Crystal  Case  Theory  Remark  BE(Rh 3d5/2) relative to the Fermi edge with single-line experimental calibration [eV]  E<sub>B</sub>(Rh 3d5/2) − E<sub>B</sub>(substrate Rh 3d5/2) [eV]
clean (111) surface of rhodium  surface Rh atom (bonded to 9 Rh, and to Cl of the adsorbate; level with the adsorbate-free surface's top heavy atom; one of 3 alike) beside the adsorbed product of the step TiCl4 → TiCl3* + Cl*, coverage 1.01 × 10¹⁴ cm⁻²  PBEsol ΔSCF on r2SCAN+rVV10 geometries  its lab check passed, but had no case like this; the product may have lower forms  306.91  -0.31